With DFT-r2SCAN, we obtain for InGaN2 in P-4 a formation energy of -0.33 eV per atom.
With DFT-r2SCAN, we obtain for Ba$_{3}$O(O$_{2}$)$_{2}$ in I4/mmm, no. 139 a volume of 18.1 Å³ per atom.
Calculations on Ta$_{15}$NbW$_{16}$O$_{87}$Te in Cm, no. 8 with r2SCAN+rVV10 yield a computed band gap of 1.74 eV.
With DFT-r2SCAN, we obtain for HfPtGa in F-43m a density of 12.50 g/cm³, an energy above competing phases of 144 meV/atom, a cohesive energy of 5.86 eV/atom and a states at Fermi level of 1.54 per eV per atom.